DFT results

At the HSE06 level, HfAu2Rb2S4 (space group C222) (cell parameters taken from Rb2Ag2HfS4) shows a computed Eg (direct) of 2.258 eV.
At the PBEsol+D3(BJ) level, nitrogen (space group P6_3/mmc) (P = 1.5 GPa) shows a lowest zone-centre optic mode frequency (negative when imaginary) of -71.25 cm^-1.